With DFT (r2SCAN), we obtain for a bismuth-on-germanium substitution (BiGe) in YGeS (I4/mmm, #139) (1 in 10) a density of states within about 0.4 eV of the Fermi level of 0.313 states/eV per atom.
With DFT-PBEsol, we obtain for MgYSc(001) surface (P4/nmm, #129) (13.8 Å film) a surface energy of 1.30 J/m².